{"compound": "monoclinic Sc3Zr", "space_group": "No. 12", "system": "Lu_Sc center (site 1 of 3), 1 in 24", "method": "OFR2", "DOS near E_F (about ±0.4 eV) [states/eV per atom]": 1.574}